ordered Hf0.5Zr0.5O2 (Pc), hydrogen–yttrium defect pair (H_i–Y_Zr), polar orthorhombic phase, Hf and Zr in alternate (001) planes, charge -1, spin 1/2, about C1 symmetry, nucleus: H with 1 O at 1.01 Å, 2 Hf at 2.40 to 2.41 Å, 1 Zr at 2.50 Å and 1 Y at 2.69 Å, part of the defect, 2.5 Å from the atom with the most spin / PBEsol on HSE06 geometries (remark: this charge is never the stable one) / isotropic ¹H hyperfine coupling a 26.3 MHz / axial ¹H hyperfine coupling b (A∥ = a + 2b) 15.6 MHz / net spin on the atom (in its Voronoi cell) 0.185 electrons